DFT results

## clean GaAs(111)A-(2×2) surface, neutral S atom on As's site, in-plane supercell area 1.66 nm²
RPBE//r2SCAN+rVV10 results
remark: r2SCAN+rVV10 missed its lab check; may include the trapping of the dopant's carrier
segregation energy from the sixth atomic layer to the second atomic layer (a threefold site) (negative if favourable): -0.45 eV
segregation energy from the sixth atomic layer to the fourth atomic layer (negative if favourable): -0.08 eV